Simulation summary

GaMe3 adsorbed on bare TiN(111), ending in Ti, coverage 1.08 per nm², reacted: split into GaCH3 (on Ti) and 2 × CH3 (on Ti), 2 Ga-C bonds opened
functional: rev-vdW-DF2
remark: the same calculation in r2SCAN+rVV10 missed its lab check; other products may be lower
adsorption energy of the reacted state relative to the gas-phase molecule (negative if exothermic): -5.14 eV

Hf(NMe2)4 adsorbed on W(110), with half a layer of O in threefold hollows (2×1), coverage 0.88 per nm², reacted: split into HfC6H18N3 (on O and W) and C2H6N (on W), 1 Hf-N bond opened
functional: vdW-DF2
remark: not checked against measurements; other products may be lower
adsorption energy of the reacted state relative to the gas-phase molecule (negative if exothermic): -1.83 eV

HBr adsorbed on Si(100)-(2×1), with one NH2 and one H on each dimer, and every NH2 on the same side of the row, coverage 0.85 per nm², reacted: split into Br (unbound) and H (on N), 1 Br-H bond opened
functional: rev-vdW-DF2//r²SCAN+rVV10
remark: not checked against measurements; other products may be lower
adsorption energy of the reacted state relative to the gas-phase molecule (negative if exothermic): -1.02 eV

SiH2 adsorbed on Si0.5Ge0.5(100)-(2×1), with one H on each dimer atom, coverage 0.82 per nm², reacted: its Si on 1 Ge and 1 Si, inserted into a surface bond, and in the surface 1 Ge-Si bond opened
functional: RPBE-D3//r²SCAN+rVV10
remark: not checked against measurements; one random arrangement of the alloy
adsorption energy of the reacted state relative to the gas-phase molecule (negative if exothermic): -2.97 eV